{"formula": "TlCdBr3", "sg": "Pnma", "case": "(001) surface, 7.6 Å film", "xc": "PBEsol", "γ_surf [J/m2]": 0.11}